Calculated properties

- methylated amorphous SiO2 (a model of SiOCH), with 2.8 Si-CH3 and 1.4 OH per nm², B2H6 adsorbed, 1.45 nm² cell: ωB97M-V//r2SCAN+rVV10 (remark: not checked against measurements; one patch of a glass that a learned potential made; the slab may have a lower form) molecular adsorption energy (negative if bound) -0.44 eV
- W(110) (clean surface), MoO2Cl2 adsorbed on a full inhibitor layer of butanethiol (bound by BuSH → C4H9* + S* + ½ H2; 2.7 per nm²), 1.48 nm² cell: r2SCAN+rVV10 (remark: not checked against measurements; the adsorbed precursor is ionized, so this holds only at about one per cell) molecular adsorption energy (negative if bound) -0.93 eV
- a-Si₃N₄ slab terminated by NH₂ (4.3 nm⁻²) and NH (4.3 nm⁻²), WCl5 adsorbed on a full inhibitor layer of acetylacetone (enol) (bound by Hacac + NH2* → C5H7O2* + NH3; 3.4 per nm²), less one molecule per cell,, 1.16 nm² cell: HSE06-D3(BJ)//r2SCAN+rVV10 (remark: not checked against measurements; one patch of a glass that a learned potential made; the slab has a lower form) molecular adsorption energy (negative if bound) -1.65 eV